Calculated properties

Within the study of a defect (r2SCAN, against HSE06's band edges), gallium in an interstitial position in orthorhombic scandium molybdate is found to have a ΔE_f of the defect at midgap under optimal growth conditions for its formation of 0.69 eV and a ΔE_f of the interstitial (E_F at mid-gap, μ of the pure element) of -0.99 eV.

Within the study of a defect (r2SCAN+rVV10, against HSE06's band edges), an arsenic dopant on a tellurium site in CuGaTeSe [I2_12_12_1] is found to have a ΔE_f of the defect at midgap under optimal growth conditions for its formation of 0.19 eV.

Interstitial Ca in Ga4Sb3As [P-43m] was studied in the study of a defect (r2SCAN+rVV10, against HSE06's band edges), where its ΔE_f of the defect at midgap under optimal growth conditions for its formation equals 1.62 eV and its ΔE_f of the interstitial (E_F at mid-gap, μ of the pure element) equals -0.49 eV.

Ga on Hf's site in PbHfS3 [Pnma] was studied in the study of a defect (r2SCAN, against HSE06's band edges), where its ΔE_f of the defect at midgap under optimal growth conditions for its formation equals 0.82 eV.

An arsenic dopant on a selenium site in Zn3BeSe4 [P-43m] was studied in the study of a defect (r2SCAN, against HSE06's band edges, with one trapped carrier's self-interaction removed), where its ΔE_f of the defect at midgap under optimal growth conditions for its formation equals 0.36 eV.

A cobalt dopant on a gallium site in CuAu-type In0.5Ga0.5P was studied in the study of a defect (r2SCAN, against HSE06's band edges), where its ΔE_f of the defect at midgap under optimal growth conditions for its formation equals 1.19 eV.

Lithium in an interstitial position in Cu2HgSnSe3S [Cm] was studied in the study of a defect (r2SCAN, against HSE06's band edges), where its ΔE_f of the defect at midgap under optimal growth conditions for its formation equals 0.45 eV and its ΔE_f of the interstitial (E_F at mid-gap, μ of the pure element) equals -1.52 eV.

Within the study of a defect (r2SCAN, against HSE06's band edges), Cd on Ag's site in Ag5GeO4 [P21/c] is found to have a ΔE_f of the defect at midgap under optimal growth conditions for its formation of 0.58 eV.

A vanadium dopant on an indium site in wurtzite indium phosphide [P6_3mc] was studied in the study of a defect (r2SCAN, against HSE06's band edges), where its ΔE_f of the defect at midgap under optimal growth conditions for its formation equals 1.45 eV.

A gallium dopant on a phosphorus site in AgP15 [P-1] was studied in the study of a defect (r2SCAN+rVV10, against HSE06's band edges), where its ΔE_f of the defect at midgap under optimal growth conditions for its formation equals 1.40 eV.

A native aluminum interstitial in Al4GeO8 [C2/m] was studied in the study of a defect (r2SCAN, against HSE06's band edges), where its ΔE_f of the defect at midgap under optimal growth conditions for its formation equals 4.38 eV and its ΔE_f of the interstitial (E_F at mid-gap, μ of the pure element) equals 0.27 eV.

Within the study of a defect (r2SCAN, against HSE06's band edges), a bismuth dopant on a phosphorus site in BeP2 (beryllium diphosphide) [C2/c] is found to have a ΔE_f of the defect at midgap under optimal growth conditions for its formation of 1.38 eV.

Within the study of a defect (r2SCAN, against HSE06's band edges, with one trapped carrier's self-interaction removed), a tin dopant on an antimony site in ordered AlSb0.125As0.875 [F-43m] is found to have a ΔE_f of the defect at midgap under optimal growth conditions for its formation of 1.23 eV and a formation energy of the defect on its preferred site (Fermi level at midgap, most favourable chemical potentials) of 1.23 eV.

Within the study of a defect (r2SCAN, against HSE06's band edges), iron in an interstitial position in Cu2CdGeTe2S2 [C2] is found to have a ΔE_f of the defect at midgap under optimal growth conditions for its formation of 2.33 eV and a ΔE_f of the interstitial (E_F at mid-gap, μ of the pure element) of 1.80 eV.

Within the study of a defect (r2SCAN+rVV10, against HSE06's band edges), interstitial Ni in GeAsSe [Pnna] is found to have a ΔE_f of the defect at midgap under optimal growth conditions for its formation of 1.60 eV and a ΔE_f of the interstitial (E_F at mid-gap, μ of the pure element) of 0.96 eV.

A vanadium dopant on a gallium site in ordered Ga0.5Al0.5Sb [R3m] was studied in the study of a defect (r2SCAN, against HSE06's band edges), where its ΔE_f of the defect at midgap under optimal growth conditions for its formation equals 1.23 eV and its formation energy of the defect on its preferred site (Fermi level at midgap, most favourable chemical potentials) equals 1.23 eV.